Calculations on ScPt [Cmcm] with DFT-r2SCAN yield a nearest neighbours (Sc–Pt) of 2.70 Å.
Calculations on V3Mo3Si2 [No. 25] with DFT-r2SCAN yield a nearest neighbours (V–Mo) of 2.37 Å, a nearest neighbours (V–V) of 2.37 Å, a nearest neighbours (Mo–Mo) of 2.42 Å and a nearest neighbours (V–Si) of 2.63 Å.
With DFT-r2SCAN, we obtain for K3Li2ZnF8 [No. 12] a nearest neighbours (Li–F) of 1.80 Å, a nearest neighbours (Zn–F) of 2.01 Å and a nearest neighbours (K–F) of 2.59 Å.
With r2SCAN+U+rVV10, we obtain for KFe3Cl8 [No. 12] a nearest neighbours (Fe–Cl) of 2.21 Å and a nearest neighbours (K–Cl) of 3.16 Å.
Calculations on FePd3Al4 [No. 123] with DFT-r2SCAN yield a nearest neighbours (Fe–Al) of 2.51 Å and a nearest neighbours (Pd–Al) of 2.63 Å.
With r2SCAN+U, we obtain for KMn(HCO2)3 [C2/c] a nearest neighbours (H–C) of 1.11 Å, a nearest neighbours (C–O) of 1.25 Å, a nearest neighbours (Mn–O) of 2.18 Å and a nearest neighbours (K–O) of 2.77 Å.
Calculations on Sc4FeIr [No. 15] with DFT-r2SCAN yield a nearest neighbours (Sc–Fe) of 2.64 Å and a nearest neighbours (Sc–Ir) of 2.69 Å.
Calculations on Rb2MnTiS4 [No. 70] with r2SCAN+rVV10 yield a nearest neighbours (Ti–S) of 2.27 Å, a nearest neighbours (Mn–S) of 2.36 Å and a nearest neighbours (Rb–S) of 3.51 Å.
Calculations on Li6V2O7 [P-1] with r2SCAN+U yield a nearest neighbours (V–O) of 1.77 Å and a nearest neighbours (Li–O) of 1.93 Å.
With DFT-r2SCAN, we obtain for Er4Si2O7S3 [No. 141] a nearest neighbours (Si–O) of 1.62 Å, a nearest neighbours (Er–O) of 2.25 Å and a nearest neighbours (Er–S) of 2.74 Å.
Calculations on Ti2RhCu3 [No. 70] with DFT-r2SCAN yield a nearest neighbours (Cu–Cu) of 2.54 Å and a nearest neighbours (Ti–Rh) of 2.59 Å.
With r2SCAN+U, we obtain for Li2Cu2IrO6 [C2/m] a nearest neighbours (Ir–O) of 1.92 Å, a nearest neighbours (Cu–O) of 1.95 Å and a nearest neighbours (Li–O) of 2.06 Å.
Calculations on La2Au6Zn [No. 164] with DFT-r2SCAN yield a nearest neighbours (Au–Zn) of 2.62 Å and a nearest neighbours (La–Au) of 3.19 Å.
Calculations on Ti2ZnB2 [No. 65] with DFT-r2SCAN yield a nearest neighbours (B–B) of 1.74 Å, a nearest neighbours (Ti–B) of 2.32 Å and a nearest neighbours (Zn–B) of 2.40 Å.
With DFT-r2SCAN, we obtain for Sr2PdZnAl6 [No. 148] a nearest neighbours (Pd–Al) of 2.50 Å, a nearest neighbours (Zn–Al) of 2.68 Å and a nearest neighbours (Sr–Pd) of 3.29 Å.
Calculations on TaV3Ga2 [C2/m] with DFT-r2SCAN yield a nearest neighbours (V–V) of 2.52 Å, a nearest neighbours (V–Ga) of 2.56 Å and a nearest neighbours (Ta–V) of 2.63 Å.